According to DFT-r2SCAN, the point defect Mn_Fe (site 2 of 3) in Fe3Pt4Ni (Pmma, No. 51) (1 in every 12 substituted) (remark: doubtful: the cells may differ in a second way, such as a distortion that only some of them made, so their differences needn't come from the stated change) has an average DOS within approximately ±0.4 eV of the Fermi level of 0.612 states/eV per atom.
At the vdW-DF3-opt1 level, Si substituting for As in La2Ir4AsP3 (P-4m2) (1 in 4) shows an average DOS within approximately ±0.4 eV of the Fermi level of 0.483 states/eV per atom.
According to r²SCAN+SOC, Sr5Tl3 (Fmmm, No. 69) has an average DOS within approximately ±0.4 eV of the Fermi level of 0.916 states/eV per atom.
According to HISS, Ba8Sb5Te (I-4) has an average DOS within approximately ±0.4 eV of the Fermi level of 0.650 states/eV per atom.
According to DFT-PBEsol, the point defect V_Au^{0} (9-fold site) in SrMg6Au4 (P-6m2, No. 187) (cell size N_atoms = 33) has an average DOS within approximately ±0.4 eV of the Fermi level of 0.432 states/eV per atom.
According to HSE03, the point defect V_As^{0} in Nb5B2As (Fmmm, No. 69) (cell size N_atoms = 32) has an average DOS within approximately ±0.4 eV of the Fermi level of 0.366 states/eV per atom.
According to DFT-PBEsol, Ti9Sc2Al25 (Immm, No. 71) (middle dopant–dopant configuration) has an average DOS within approximately ±0.4 eV of the Fermi level of 0.569 states/eV per atom and an E_int of the pair (< 0 for attraction) of -0.311 eV.
According to DFT-HSE06, the point defect Ga_Ge^{0} (site 2 of 3) in La2Cu3GaGe4 (P-4m2, No. 115) (cell size N_atoms = 30) has an average DOS within approximately ±0.4 eV of the Fermi level of 0.216 states/eV per atom.
At the DFT-HSE06 level, a neutral N vacancy in Ti4SbN2S (P-6m2) (32-atom cell) shows an average DOS within approximately ±0.4 eV of the Fermi level of 0.428 states/eV per atom.
According to MS0, TaMo2CrN2 (P4mm, No. 99) has an average DOS within approximately ±0.4 eV of the Fermi level of 0.331 states/eV per atom, a spin polarization near the Fermi level of 6.92 % and a largest local spin magnetic moment μ_spin of 2.129 μB.
According to HSE12s, the point defect V_C^{0} (site 1 of 3) in Zr8C4O (P-4m2, No. 115) (cell size N_atoms = 26) has an average DOS within approximately ±0.4 eV of the Fermi level of 0.423 states/eV per atom.
At the BEEF-vdW level, neutral antisite vanadium on the Mo sublattice (next to 4 Ge, 8 Mo and 2 V) in VMo5Ge2 (P-4m2, No. 115) (cell size N_atoms = 32) shows an average DOS within approximately ±0.4 eV of the Fermi level of 0.528 states/eV per atom.
According to DFT-r2SCAN, the point defect W_Mo^{0} (next to 8 Mo) in WMo8 (I4/mmm, No. 139) (cell size N_atoms = 27) has an average DOS within approximately ±0.4 eV of the Fermi level of 0.575 states/eV per atom.
At the r²SCAN+rVV10 level, Sr2PdNi3As4 (P-4m2, No. 115) shows an average DOS within approximately ±0.4 eV of the Fermi level of 0.573 states/eV per atom.
According to DFT-PBEsol, Ni2AgSn4 (C2/m, No. 12) has an average DOS within approximately ±0.4 eV of the Fermi level of 0.372 states/eV per atom.
At the DFT-r2SCAN level, Na substituting for Pd in B2 PdCu (Pm-3m) (1 in 16) (remark: doubtful: the average over energy may be far from the value at the Fermi level itself, and can even change the other way) shows an average DOS within approximately ±0.4 eV of the Fermi level of 0.651 states/eV per atom.
At the r²SCAN+SOC level, the point defect Bi_Zr^{0} in Hf3Zr3ZnBi2 (P31m, No. 157) (cell size N_atoms = 27) shows an average DOS within approximately ±0.4 eV of the Fermi level of 0.629 states/eV per atom.
According to PBEsol+SOC, the point defect As_Al in normal spinel NiAl2O4 (x_As = 6.25%) has an average DOS within approximately ±0.4 eV of the Fermi level of 0.550 states/eV per atom, a net μ_spin per cell of 11.91 μB, a largest local spin magnetic moment μ_spin of 1.533 μB and a maximum on-site orbital magnetic moment (absolute value) of 0.200 μB.
At the DFT-PBEsol level, the point defect K_La in LTO La2CuO4 (1 in every 8 substituted) shows an average DOS within approximately ±0.4 eV of the Fermi level of 0.263 states/eV per atom.
At the DFT-r2SCAN level, the point defect V_S^{0} in Zr2S3 (P-31c, No. 163) (cell size N_atoms = 40) shows an average DOS within approximately ±0.4 eV of the Fermi level of 0.457 states/eV per atom.
At the vdW-DF3-opt2 level, MgNb3O8 (Cm, No. 8) shows an average DOS within approximately ±0.4 eV of the Fermi level of 0.242 states/eV per atom.
According to optB88-vdW, AuSn3Sb2 (I4/mmm, No. 139) has an average DOS within approximately ±0.4 eV of the Fermi level of 0.465 states/eV per atom.
At the DFT-r2SCAN level, CoNiP (P4/nmm, No. 129) shows an average DOS within approximately ±0.4 eV of the Fermi level of 0.331 states/eV per atom.
At the rVV10 level, UNiPt4 (F-43m, No. 216) shows an average DOS within approximately ±0.4 eV of the Fermi level of 1.960 states/eV per atom.
At the DFT-PBEsol level, a neutral In-on-As antisite in In3As2Sb (P-3m1) (24-atom cell) shows an average DOS within approximately ±0.4 eV of the Fermi level of 0.470 states/eV per atom.
According to DFT-HSE06, Y4PtGa12 (Im-3m, No. 229) has an average DOS within approximately ±0.4 eV of the Fermi level of 0.194 states/eV per atom.
According to DFT-HSE06, a neutral Co vacancy (site 5 of 6) in Co3Cu2 (Cm) (30-atom cell) (remark: doubtful: the run may have ended in a false, metastable or unconverged electronic or spin state) has an average DOS within approximately ±0.4 eV of the Fermi level of 0.274 states/eV per atom, a spin polarization near the Fermi level of -24.21 %, a net μ_spin per cell of 33.28 μB and a largest local spin magnetic moment μ_spin of 2.169 μB.
According to DFT-PBEsol, the (100) surface of CoIn5 (I4/mcm) (3.5 Å film) (remark: doubtful) has an average DOS within approximately ±0.4 eV of the Fermi level of 0.758 states/eV per atom.
At the DFT-PBEsol level, the point defect Ga_Ti^{0} in TiFe2Ga (Fm-3m, No. 225) (cell size N_atoms = 32) shows an average DOS within approximately ±0.4 eV of the Fermi level of 0.907 states/eV per atom, a spin polarization near the Fermi level of -47.09 % and a largest local spin magnetic moment μ_spin of 0.868 μB.
At the DFT-r2SCAN level, Y4CuSn8 (Pmm2, No. 25) (remark: doubtful) shows an average DOS within approximately ±0.4 eV of the Fermi level of 0.344 states/eV per atom.
According to DFT-PBEsol, the point defect V_Al^{0} in MgZr2Al (P4/mmm, No. 123) (cell size N_atoms = 36) has an average DOS within approximately ±0.4 eV of the Fermi level of 0.862 states/eV per atom.
At the vdW-DF2 level, the point defect Sb_Sn in SrCaPd4Sn2 (P-6m2, No. 187) (1 in every 8 substituted) shows an average DOS within approximately ±0.4 eV of the Fermi level of 0.502 states/eV per atom.